Calculations on the second transition structure along the aqueous reaction pathway for F⁻-mediated Ge–Si scission in SiGe modeled as a GeH(SiH3)(OH)-SiH3 cluster (3 further explicit waters, etchant at 1 mol/L, direct path with no adduct; at this point: H transfer) with ωB97M-V/SMD//B3LYP-D4 yield an intrinsic atomic orbital (IAO) charge on the Ge center of 1.04 e and a net atomic charge of the leaving Si from IAO population analysis of -0.04 e.
Calculations on bare AlN(10-10) following hydrogen adsorption, 13.0 × 10¹⁴ cm⁻² H added (A = 0.93 nm² per surface cell) with r2SCAN+rVV10 yield an average Bader charge, before surface modification, on surface Al atoms that receive 1 added H of 2.43 e, an average Bader charge on surface Al atoms with 1 added H, after surface modification of 2.45 e, a ⟨d(Al–N)⟩ of the intact back bonds before modification for surface Al bonded to 1 of the added H atoms of 1.810 angstrom and a mean bond distance from surface Al carrying 1 added H to its back-bonded N neighbours, intact bonds, after modification of 1.904 angstrom.
Calculations on one Xe atom on free-standing graphene with a ten-atom hole (two fused rings) whose 8 rim atoms each carry one H (physically adsorbed) with r2SCAN+rVV10 yield a separation from the middle plane of the host sheet of 2.55 angstrom, a lateral dist. to defect center of 0.06 angstrom, a net Bader charge of xenon of 0.01 e, a nearest-neighbour Xe(guest)–H(sheet) separation of 3.39 angstrom, a nearest-neighbour Xe(guest)–C(sheet) separation of 4.04 angstrom and a largest shift in position of a sheet atom of 0.17 angstrom.
With rev-vdW-DF2, we obtain for a single Pt-for-Al substitution 4.4 Å under the mixed Al–Ir termination of IrAl(110) a height of the platinum atom over the uppermost atoms of the pristine surface of -4.37 angstrom, a displacement Δr of Pt from its nominal lattice site of 0.02 angstrom, a shortest Pt–Ir distance of 2.64 angstrom, a shortest Pt–Al distance of 2.96 angstrom, a net Bader charge of Pt of -0.41 e and a maximum host-atom displacement of 0.12 angstrom.
With r2SCAN+rVV10, we obtain for (In, Ta):ZrO2, antipolar orthorhombic Pbca, In/(all cations) = 3.12%, Ta/(all cations) = 3.12% (fully relaxed, single Zr30InTaO64 SQS) (remark: not checked against measurements) a computed VBM–CBM gap (counting any defect levels) of 4.13 eV.
Calculations on a Zn atom (bonded to 4 O; 3.66 Å from the defect) at an O vacancy holding one H (charge -1; as H on metal; the missing O was bonded to 1 In and 2 Ga; nearest metals Ga at 1.9 Å, In at 2.0 Å, Ga at 2.7 Å, Zn at 3.1 Å and Zn at 3.3 Å) in amorphous indium gallium zinc oxide with an atomic ratio of In:Ga:Zn = 2:1:1 with r2SCAN (remark: not checked against measurements; a learned potential made the glass; it may ionize in a larger cell; metals trap two of the electrons, and in HSE06 such forms are almost never as stable as charge +1; without the cell's charged background, about 0.2 eV higher per unit of positive charge; with the core hole its sign may differ) yield a ΔEB(Zn 1s, initial state) with respect to the pristine-film Zn average of 0.14 eV and a change in the atom's initial-state Zn 1s binding energy on introducing the defect of 0.14 eV.
With rev-vdW-DF2, we obtain for an ordered monolayer of the carboxylic acid C11H5F17O2 (R-COOH → RCOO* + ½ H2, R = 1H,1H,2H,2H-perfluorodecyl) on Cu(111) (clean surface) (grafting density 3.04 molecules/nm², 1 per simulation cell) (remark: not checked against measurements) an energy change per molecule on reaction of the gas with the uncoated surface (negative if energy is released) of -1.20 eV, a ΔE_rxn per unit area (vs uncoated surface + gas, negative if exothermic) of -3.7 eV/nm² and a work function Φ of the uncoated substrate of 5.06 eV.
Calculations on the gas-phase dissociative ionization e⁻ + Hf(OMe)3(SMe) → Hf(OMe)3⁺ + SMe + 2 e⁻ with ωB97M-V//ωB97X-D3(BJ) (remark: not checked against measurements) yield a 0 K thermochemical threshold energy of 9.83 eV.
Calculations on the Ruddlesden–Popper (RP) compound Ca3Ti2O7 ((001) film at 0% biaxial strain, space group Cmc21, the ideal Ruddlesden-Popper cell's axes a ≤ b) with PBEsol on r2SCAN+rVV10 geometries (remark: this method missed its lab check) yield a clamped-ion permittivity ε∞,a of 5.52, a bb component of the electronic dielectric tensor of 5.52 and an optical-frequency dielectric constant for E ∥ c of 5.25.
With scalar-relativistic PBE0, we obtain for a single gas-phase pair of neutral H and Mg atoms (lowest-energy state found, classical scattering from the repulsive branch, as a function of c.m. collision energy) (remark: not checked against measurements) a transport cross-section σtr at E = 100 eV of 0.562 Å², a transport cross-section σtr at E = 300 eV of 0.204 Å² and a transport cross-section σtr at E = 1000 eV of 0.0578 Å².
With DLPNO-CCSD(T)/CBS//B3LYP-D4 plus ωB97M-V/SMD solvation with no outer waters and a literature proton hydration energy, we obtain for the aqueous equilibrium [MoO2(C4H4O6)(OH)(H2O)]⁻ ⇌ [MoO2(C4H3O6)(OH)(H2O)]²⁻ + H⁺ (ligand, in any protonation state: L-tartrate) (remark: the same calculation in ωB97M-V/SMD missed its lab check; the method's mean absolute error on like measurements is 4.4 log units) a pK_a at 25 °C of 4.4.
With r2SCAN, we obtain for an O atom (bonded to 2 In and 1 Ga; 2.61 Å from the defect) at interstitial H (charge -1; as H on metal; nearest metals Zn at 1.8 Å, In at 1.9 Å, Zn at 2.5 Å, Ga at 2.8 Å and In at 3.1 Å) in low-density non-crystalline InGaZnO4 (mass density 5.53 g/cm³) (remark: such values missed their lab check; a learned potential made the glass; usually not the lowest form at this charge) a ¹⁷O quadrupolar coupling constant C_Q of 3.49 MHz and a ηQ of 0.84.
With transition-state theory on r2SCAN+rVV10, we obtain for the reaction Si-N + NH3 → Si-NH2 + H-N of one molecule with one Si-N bond in glassy Si3N4 (for cleavage of one 1.65 Å bond chosen for its low transition- and final-state energies, with attack on Si bound to 4 N and the leaving N bridging 3 Si at 118° and 132° to the cleaved bond) (remark: not checked against measurements; a learned potential made the glass; may be several orders of magnitude too high; the attacked bond doesn't fully break; no tunnelling or back reaction) a log10 of the first-order rate constant in s⁻¹ at 25 °C for a molecule adjacent to the bond of -7.5 and a log₁₀ k_eff (effective rate per bond in s⁻¹, equilibrium with 1 bar gas, 25 °C) of -7.5.
With r2SCAN, we obtain for a Ga atom (bonded to 5 O; 3.90 Å from the defect) at an O vacancy (charge +2; the missing O was bonded to 3 Ga; nearest metals Ga at 2.0 Å, Ga at 2.1 Å, Ga at 2.2 Å, Zn at 2.7 Å and Zn at 3.1 Å) in amorphous indium gallium zinc oxide with an atomic ratio of In:Ga:Zn = 1:2:1 (remark: such values missed their lab check; a learned potential made the glass) a ⁷¹Ga C_Q of 18.0 MHz and a ηQ of 0.87.
With ωB97M-V/C-PCM//B3LYP-D4, we obtain for the aqueous cleavage of the Si-O bond of Si(OH)-O at a corner of the cage Si4O6, whose other corners bear H (a cluster model of SiO2) by HF with H3O⁺ (3 further explicit waters, etchant at 1 mol/L, its parts already together, associative path) (remark: this method missed its lab check) a G(reactant complex) − G(separated reactants) at 25 °C of 44.8 kJ/mol, a Gibbs energy of activation for TS1 measured from the separated reactants (Si-F formation and H transfer, 25 °C) of 64.0 kJ/mol, a Gibbs free energy of the intermediate (adduct) relative to the separated reactants at 25 °C of 61.6 kJ/mol, a Gibbs free energy of TS2 (Si–O bond cleavage with H transfer) relative to the separated reactants at 25 °C of 55.8 kJ/mol and a relative Gibbs energy of the post-reaction complex (25 °C, separated reactants as zero) of -57.3 kJ/mol.
With r2SCAN-D4//ωB97X-D3(BJ), we obtain for gaseous Nb(NtBu)H2 (name: (tert-butylimido)dihydridoniobium) (remark: not checked against measurements) a vertical IE of 7.12 eV, a VEA of 0.51 eV, an adiabatic electron affinity EA_ad of 1.03 eV and a first VDE of the corresponding monoanion of 1.54 eV.